Computed values

We ran r²SCAN+rVV10 on Ge$_{2}$TeS$_{6}$ (#65) and found that its calculated density is 3.41 g cm⁻³, its decomposition energy ΔE$_{d}$ (compound minus competing phases) is 143 meV atom⁻¹, its cohesive energy per atom is 3.36 eV per atom and its N(E$_{F}$) is 0.36 per eV per atom.